DFT results

| formula | symmetry | case | functional | remark | highest-frequency Γ mode without LO–TO splitting [cm⁻¹] |
|---|---|---|---|---|---|
| Ti3VIn2 | P4/mmm | at 10 GPa | HISS+SOC | without LO-TO splitting | 323 |